Simulation summary

DFT-HSE06 predicts that F on O's site next to interstitial H in θ-Al2O3 in C2/m (in its lowest form at each charge) (remark: the pair may not be bound; not checked against measurements) has a lowest principal value of the elastic dipole (positive if it expands the crystal) (charge +2, Fermi level at the valence band top) of 0.3 eV, a middle principal value of the elastic dipole (positive if it expands the crystal) (charge +2, Fermi level at the valence band top) of 8.5 eV and a highest principal value of the elastic dipole (positive if it expands the crystal) (charge +2, Fermi level at the valence band top) of 9.1 eV.

rev-vdW-DF2 predicts that PF adsorbed on the Rh(111) surface has a shortest bond from adsorbate P to surface Rh of 2.20 Å and a F-P bond length within the adsorbate of 1.59 Å.

DFT-PBEsol gives the Σ33 (714)[11-2] symmetric tilt grain boundary in diamond-cubic Si (remark: not checked against measurements; may depend on the cell's size) a grain boundary energy of 0.512 J/m².

ωB97M-V//ωB97X-D3(BJ) gives gas-phase fragmentation of the C2F2⁻ anion to F⁻ and neutral C2F (parent molecule: difluoroacetylene) (remark: not checked against measurements) a dissociation energy at 0 K of 2.57 eV.

r2SCAN+rVV10//rev-vdW-DF2 gives the reaction TiF* → Ti* + F* on Si-terminated C54-TiSi2(111) precovered with 8.8 Si per nm² (supercell area of 1.36 nm²) (remark: this method puts whole depositions too far uphill) a reaction energy (each species adsorbed separately) of 0.63 eV.

rev-vdW-DF2 with HSE06 band edges gives an O_Se center in 2H-MoSe2 (using elemental reference phases for the atomic chemical potentials) (remark: not checked against measurements) a formation energy with Fermi level in mid gap of -1.44 eV and a most stable charge with Fermi level in mid gap of 0.00 e.

ωB97M-V without VV10//ωB97X-D3(BJ) gives gaseous CF2ClBr (name: bromochlorodifluoromethane) a dipole moment of 0.60 D and a mean static electronic polarizability of 7.69 Å³.

PBE0-D3(BJ)//ωB97X-D3(BJ) gives the gas-phase ion-pair formation e⁻ + AlH2Me → AlHMe⁺ + H⁻ + e⁻ (remark: not checked against measurements) a thermochemical threshold energy at 0 K of 9.48 eV.

rev-vdW-DF2 predicts that the reaction H2O* + O* → 2 OH* on Si-terminated hexagonal MoSi2(10-11) has a O-H distance in the transition state (breaking bond) of 1.19 Å, a H-O distance in the transition state (forming bond) of 1.28 Å, a magnitude of the transition state's imaginary frequency (rigid slab) of 804 cm-1, a net Bader charge on the adsorbate in the transition state of -1.53 e and a zero-point correction to the forward barrier of -0.10 eV.

RPBE//rev-vdW-DF2 predicts that OSiO(ads) → SiO(ads) + O(ads) on the Mo(321) surface has an activation barrier from the adsorbed reactant of 0.41 eV.

RPBE on r2SCAN geometries predicts that Al impurity in Ta4N3 in I4/mmm (ordered structure, rich conditions bounded by elemental reservoirs or zero-cost vacancies, competing compounds excluded) (remark: the same calculation in r2SCAN missed its lab check) has an equilibrium activation energy of diffusion by Ta vacancies, from its most stable site (Ta-rich) of 3.71 eV and an equilibrium activation energy of diffusion by Ta vacancies, from its most stable site (N-rich) of 3.62 eV.

transition-state theory on r2SCAN+rVV10 predicts that the etch step *AlBr + *Br → AlBr2(g) (the Al is an adatom, and takes Br from the terrace) on (111) surface of aluminum carrying 0.9 Br per nm² on the terrace (1.10 nm² supercell) (remark: not checked against measurements; the products lie above the transition state; the saddle may be that of another motion) has a log10 of the rate constant of crossing the barrier in s⁻¹ (25 °C) of 11.7, a log10 of the rate constant of crossing the barrier in s⁻¹ (250 °C) of 12.0 and a log10 of the rate constant of crossing the barrier in s⁻¹ (600 °C) of 12.2.